{"compound": "Ti2NbCN2", "space_group": "I4mm", "system": "neutral nitrogen vacancy defect (next to 4 Nb and 2 Ti), supercell of 54 atoms", "method": "r2SCAN meta-GGA", "average outward breathing displacement of the defect's nearest neighbours [Å]": -0.036, "displacement d_max of the most displaced host atom [Å]": 0.071}
{"compound": "Cu3Nb2O8", "space_group": "P-1", "system": "(010) facet, slab thickness = 14.4 Å", "method": "r2SCAN meta-GGA", "remark": "not the ground state", "E_vac − E_VBM [eV]": 3.41}
{"compound": "ZrCuSiP", "space_group": "P4/nmm", "system": "(100) facet, slab thickness = 5.3 Å", "method": "r2SCAN meta-GGA", "theoretical band gap [eV]": 0.00}
{"compound": "β-PdCu", "system": "niobium substituting for palladium, on 1 of 16 sublattice sites", "method": "r2SCAN meta-GGA", "length of lattice vector a [Å]": 2.985, "average distance from the dopant site to its 8 nearest neighbors [Å]": 2.624, "relative change in volume per atom [%]": 0.500}
{"compound": "ZnVF5", "space_group": "C2/c", "method": "r2SCAN meta-GGA", "remark": "doubtful", "theoretical largest eigenvalue gap in the neighborhood of the Fermi level [eV]": 2.905}
{"compound": "TaCo2NiSi5", "space_group": "P3m1", "system": "(11-20) facet, slab thickness = 7.6 Å", "method": "DFT (PBEsol)", "theoretical band gap [eV]": 0.00}
{"compound": "Pt4Cu", "space_group": "I4/m", "method": "MACE-MPA-0 (machine-learned potential)", "elastic stiffness c44 [GPa]": 83.99, "Voigt-Reuss-Hill Poisson ratio ν_VRH": 0.372, "polycrystalline longitudinal sound velocity [km/s]": 4.079, "transverse elastic wave velocity in the polycrystal [km/s]": 1.841, "Debye temperature from elastic constants [K]": 250.9}
{"compound": "Ti5ZnSb2", "space_group": "I4/mcm", "method": "DFT (PBEsol)", "average DOS within approximately ±0.4 eV of the Fermi level [states/eV per atom]": 1.018}
{"compound": "RbLi2YCl6", "space_group": "R-3", "system": "(11-20) facet, slab thickness = 6.5 Å", "method": "r2SCAN+rVV10", "E_vac − E_VBM [eV]": 7.32}
{"compound": "SrFeCoSi2", "space_group": "I-4m2", "method": "HISS", "theoretical band gap [eV]": 0.00}
{"compound": "MgNi2Al", "space_group": "P4/mmm", "system": "(110) facet, slab thickness = 6.1 Å", "method": "HSEsol", "remark": "doubtful: it includes the strain energy of another functional's geometry", "surface energy γ [J/m2]": 1.67}
{"compound": "MgZr3Pt2PdAl2", "space_group": "Amm2", "system": "(110) facet, slab thickness = 6.9 Å", "method": "r2SCAN meta-GGA", "surface energy γ [J/m2]": 1.86}
{"compound": "Y3MoO6", "space_group": "R-3", "method": "DFT (PBEsol)", "largest single-site spin moment (m_max) [Bohr magnetons]": 1.861}
{"compound": "Pb2OF2", "space_group": "P42/nmc", "system": "(100) facet, slab thickness = 8.2 Å", "method": "HSE06 hybrid DFT", "surface energy γ [J/m2]": 0.25}
{"compound": "Ca3Au9Sn2", "space_group": "C2/m", "system": "zirconium substituting for calcium (18-fold site), on 1 of 6 sublattice sites", "method": "SG4", "remark": "doubtful: it includes the strain energy of another functional's geometry", "energy of substitution [eV]": 0.56}
{"compound": "Cs2K2Ta3BiO12", "space_group": "Fmmm", "method": "BLYP", "average DOS within approximately ±0.4 eV of the Fermi level [states/eV per atom]": 0.337}